{"formula": "GeSi7", "sg": "P-43m", "case": "N-for-Ge substitution", "xc": "r2SCAN with HSE06 band edges", "transition level above valence band (+1/0) [eV]": 0.77, "transition level below conduction band (+1/0) [eV]": 0.19, "transition level above valence band (0/-1) [eV]": 0.81, "transition level below conduction band (0/-1) [eV]": 0.16}
{"formula": "ZnP4", "sg": "P4_12_12", "case": "Si-for-P substitution, 8b site (0.07, 0.68, 0.8)", "xc": "r2SCAN with HSE06 band edges", "transition level above valence band (0/-1) [eV]": 0.01, "transition level below conduction band (0/-1) [eV]": 1.54}
{"formula": "MgCd7Te8", "sg": "F-43m", "case": "Fe-for-Mg substitution", "xc": "r2SCAN+rVV10 with HSE06 band edges", "transition level above valence band (+1/0) [eV]": 0.48, "transition level below conduction band (+1/0) [eV]": 1.28, "transition level above valence band (0/-1) [eV]": 1.69, "transition level below conduction band (0/-1) [eV]": 0.07}
{"formula": "Ba2YGaTe5", "sg": "Cmc2_1", "case": "Ba-on-Y antisite", "xc": "HSE", "remark": "further charges may be stable", "transition level above valence band (0/-1) [eV]": 0.04, "transition level below conduction band (0/-1) [eV]": 1.04}
{"formula": "Na8Ga2O7", "sg": "P2_1/c", "case": "Na-on-Ga antisite, atomic position 4e: 0.19, 0.72, 0.15", "xc": "DD-RSH-CAM", "transition level above valence band (0/-1) [eV]": 3.51, "transition level below conduction band (0/-1) [eV]": 2.80, "transition level above valence band (-1/-2) [eV]": 4.08, "transition level below conduction band (-1/-2) [eV]": 2.23}
{"formula": "InGaN2", "sg": "Pmc2_1", "case": "Mg-for-In substitution", "xc": "r2SCAN with HSE06 band edges", "transition level above valence band (0/-1) [eV]": 0.05, "transition level below conduction band (0/-1) [eV]": 1.54}
{"formula": "m-ZrO2", "case": "Ge–F complex (Ge_Zr–F_i)", "xc": "HSE", "remark": "Ge_Zr–F_i(+2) can rearrange into a lower defect; Ge_Zr–F_i can rearrange into a lower defect; the host may rearrange around Ge_Zr–F_i(+2)", "transition level above valence band (+2/0) [eV]": 0.33, "transition level below conduction band (+2/0) [eV]": 4.88}
{"formula": "HoTaO4", "sg": "C2/c", "case": "Ho on Ta's site", "xc": "HSE", "remark": "further charges may be stable; 4f levels left out", "transition level above valence band (0/-1) [eV]": 0.76, "transition level below conduction band (0/-1) [eV]": 4.96, "transition level above valence band (-1/-2) [eV]": 1.30, "transition level below conduction band (-1/-2) [eV]": 4.41}
{"formula": "Ca6Bi2AsP", "sg": "P21/c", "case": "interstitial H", "xc": "HSE", "transition level above valence band (+1/-1) [eV]": 0.54, "transition level below conduction band (+1/-1) [eV]": 0.83}
{"formula": "alpha′-Ga2S3", "sg": "Cc", "case": "F-for-S substitution, 4a site at (0.2, 0.09, 0.63)", "xc": "DD-RSH-CAM", "transition level above valence band (+1/-1) [eV]": 2.37, "transition level below conduction band (+1/-1) [eV]": 1.15, "transition level above valence band (-1/-3) [eV]": 3.50, "transition level below conduction band (-1/-3) [eV]": 0.03}
{"formula": "theta-Al2O3", "case": "Mg–Si complex (Mg_Al–Si_Al)", "xc": "HSE", "transition level above valence band (+1/0) [eV]": 0.16, "transition level below conduction band (+1/0) [eV]": 6.41, "transition level above valence band (0/-2) [eV]": 6.52, "transition level below conduction band (0/-2) [eV]": 0.05}
{"formula": "Ba2BiInS5", "sg": "Cmc2_1", "case": "La-for-Ba substitution, 4a site at (0, 0.13, 0.37)", "xc": "HSE", "transition level above valence band (+1/0) [eV]": 2.27, "transition level below conduction band (+1/0) [eV]": 0.00}
{"formula": "Au3SbS3", "sg": "R3c", "case": "Cl-for-S substitution", "xc": "DD-RSH-CAM", "transition level above valence band (+1/0) [eV]": 1.25, "transition level below conduction band (+1/0) [eV]": 0.83, "transition level above valence band (0/-1) [eV]": 1.79, "transition level below conduction band (0/-1) [eV]": 0.29}
{"formula": "MgGa2SnAs4", "sg": "I-42m", "case": "Al on Sn's site", "xc": "r2SCAN+rVV10 with HSE06 band edges", "transition level above valence band (0/-1) [eV]": 0.03, "transition level below conduction band (0/-1) [eV]": 1.14}
{"formula": "AlTaO4", "sg": "C2/m", "case": "Mg-for-Al substitution", "xc": "r2SCAN with HSE06 band edges", "transition level above valence band (0/-1) [eV]": 1.23, "transition level below conduction band (0/-1) [eV]": 4.51}
{"formula": "HgBeTe2", "sg": "I-42d", "case": "Sm-for-Hg substitution", "xc": "r2SCAN+rVV10 with HSE06 band edges", "remark": "further charges may be stable; 4f levels left out", "transition level above valence band (+1/-1) [eV]": 1.23, "transition level below conduction band (+1/-1) [eV]": 0.68}
{"formula": "ε-MoO3", "case": "Ni-for-Mo substitution", "xc": "DD-RSH-CAM", "remark": "further charges may be stable", "transition level above valence band (+1/0) [eV]": 0.97, "transition level below conduction band (+1/0) [eV]": 3.70, "transition level above valence band (0/-1) [eV]": 2.24, "transition level below conduction band (0/-1) [eV]": 2.43, "transition level above valence band (-1/-3) [eV]": 4.12, "transition level below conduction band (-1/-3) [eV]": 0.55}
{"formula": "HfZrO4", "sg": "Pc", "case": "W–vacancy complex (W_Hf–v_Hf), ordered mixed crystal", "xc": "HSE", "remark": "W_Hf–v_Hf(-4) may not be converged; W_Hf–v_Hf can rearrange into a lower defect; a level of W_Hf–v_Hf may be missing", "transition level above valence band (-3/-4) [eV]": 4.25, "transition level below conduction band (-3/-4) [eV]": 1.33}
{"formula": "NbS4", "sg": "C2/c", "case": "Nb vacancy defect", "xc": "r2SCAN+rVV10 with HSE06 band edges", "remark": "further charges may be stable; From another starting structure this defect rearranged the whole cell, so a lower form exists, its energies are upper limits, and its levels may be wrong", "transition level above valence band (0/-1) [eV]": 0.76, "transition level below conduction band (0/-1) [eV]": 0.84, "transition level above valence band (-1/-2) [eV]": 1.36, "transition level below conduction band (-1/-2) [eV]": 0.25}
{"formula": "Os2Si3", "sg": "Pbcn", "case": "Os vacancy, site 4c at 0 0.04 0.25", "xc": "r2SCAN with HSE06 band edges", "remark": "further charges may be stable", "transition level above valence band (+2/0) [eV]": 0.94, "transition level below conduction band (+2/0) [eV]": 0.48, "transition level above valence band (0/-2) [eV]": 1.03, "transition level below conduction band (0/-2) [eV]": 0.39}
{"formula": "zincblende GaAs", "sg": "F-43m", "case": "Cu–Ga complex (Cu_Ga–Ga_As)", "xc": "HSE", "remark": "Cu_Ga–Ga_As can rearrange into a lower defect", "transition level above valence band (0/-1) [eV]": 0.46, "transition level below conduction band (0/-1) [eV]": 0.88, "transition level above valence band (-1/-2) [eV]": 0.62, "transition level below conduction band (-1/-2) [eV]": 0.73}
{"formula": "HgBeSe2", "sg": "I-42d", "case": "Br on Se's site", "xc": "HSE", "transition level above valence band (+1/0) [eV]": 1.86, "transition level below conduction band (+1/0) [eV]": 0.00}
{"formula": "reidite (ZrSiO4)", "sg": "I4_1/a", "case": "Si-on-Zr antisite", "xc": "HSE", "transition level above valence band (-1/-2) [eV]": 4.76, "transition level below conduction band (-1/-2) [eV]": 1.22}
{"formula": "PdTiO4", "sg": "I41md", "case": "Ni on Ti's site", "xc": "HSE", "remark": "further charges may be stable", "transition level above valence band (0/-1) [eV]": 0.74, "transition level below conduction band (0/-1) [eV]": 1.41, "transition level above valence band (-1/-2) [eV]": 1.09, "transition level below conduction band (-1/-2) [eV]": 1.07}
{"formula": "Ba2TeSe2", "sg": "I4/mmm", "case": "P-for-Se substitution", "xc": "r2SCAN+rVV10 with HSE06 band edges", "transition level above valence band (0/-1) [eV]": 0.77, "transition level below conduction band (0/-1) [eV]": 1.20}
{"formula": "C17H17ClN2O3", "sg": "P-1", "case": "O vacancy defect, 2i site at (0.36, 0.1, 0.65)", "xc": "DD-RSH-CAM", "transition level above valence band (0/-1) [eV]": 4.10, "transition level below conduction band (0/-1) [eV]": 1.16, "transition level above valence band (-1/-2) [eV]": 4.70, "transition level below conduction band (-1/-2) [eV]": 0.56}
{"formula": "bixbyite In2O3", "case": "F–vacancy complex (F_O–v_In)", "xc": "HSE", "remark": "the host may rearrange around F_O–v_In(+2); the host may rearrange around F_O–v_In(+1)", "transition level above valence band (+2/+1) [eV]": 0.59, "transition level below conduction band (+2/+1) [eV]": 2.02}
{"formula": "BaMg(CO3)2", "sg": "R-3", "case": "Li-for-Mg substitution", "xc": "r2SCAN with HSE06 band edges", "remark": "further charges may be stable", "transition level above valence band (0/-1) [eV]": 1.44, "transition level below conduction band (0/-1) [eV]": 4.82}
{"formula": "Y2MoO3(SeO3)3", "sg": "P-1", "case": "Mg-for-Y substitution, 2i site at (0.27, 0.36, 0.49)", "xc": "r2SCAN with HSE06 band edges", "transition level above valence band (0/-1) [eV]": 1.10, "transition level below conduction band (0/-1) [eV]": 3.09}
{"formula": "YScO3", "sg": "Ibca", "case": "Mg-for-Y substitution, atomic position 8e: 0, 0.25, 0.04", "xc": "HSE", "transition level above valence band (+2/+1) [eV]": 0.56, "transition level below conduction band (+2/+1) [eV]": 5.08, "transition level above valence band (+1/-1) [eV]": 1.06, "transition level below conduction band (+1/-1) [eV]": 4.57}
{"formula": "MgGeN2", "sg": "Cm", "case": "N vacancy, site 2a at 0.44 0 0.8", "xc": "r2SCAN with HSE06 band edges", "remark": "further charges may be stable", "transition level above valence band (+1/0) [eV]": 2.54, "transition level below conduction band (+1/0) [eV]": 0.22}
{"formula": "Ba(AsF6)2", "sg": "P1", "case": "F vacancy defect, 1a site at (0.89, 0.35, 0.21)", "xc": "DD-RSH-CAM", "transition level above valence band (+1/0) [eV]": 8.09, "transition level below conduction band (+1/0) [eV]": 4.98, "transition level above valence band (0/-1) [eV]": 8.59, "transition level below conduction band (0/-1) [eV]": 4.47}